Computed values

Calculations on neutral antisite Ta on the Hf sublattice (TaHf) (site 1 of 2) in Hf₄TaC₅ (space group R3̄m) (periodic cell with 30 atoms) with optB88-vdW yield a near-Fermi-level density of states (DOS, window half-width ≈ 0.4 eV) of 0.218 states/eV per atom.